Calculated properties

[PBE0] HAlO2 [No. 59]: calculated bandgap energy = 7.6 eV
[GGA-PBEsol] GeSiO4 [No. 7]: directionally averaged hole effective mass (harmonic mean) = 2.680 m₀